DFT results

compound	case	theory	remark	ionization potential [eV]
ordered GaSbS0.5Te2.5	atomically thin sheet	r²SCAN	doubtful	4.7
AlB3N2P2	atomically thin sheet	HSE	doubtful	6.0
Sb4SSeTe4	sheet, -1% uniaxial strain along a shortest lattice vector	HSE06@PBE	doubtful	5.1
HfSn2S6	atomically thin sheet, +4.8% in-plane biaxial strain	r²SCAN	-	7.1
GeSc2Se4	atomically thin sheet	r²SCAN	doubtful	5.2
SnPbSe2	sheet, on the lattice of SnHgSe2	r²SCAN	doubtful	5.6
ordered WS1.5Te0.5	atomically thin sheet	GGA-PBEsol	doubtful	5.8
SnInSbTe4	sheet	HSEsol	doubtful	5.5